Simulation summary

At the PET-OMAD-S (machine-learned potential) level, Nb replacing W in cubic W₃Ru [Pm-3n] (1 in 24) shows a substitution energy of -0.40 eV. According to r²SCAN, Ge substituting for Sb in In4As3Sb [P1] (1 in 4) has a substitution energy of 0.97 eV.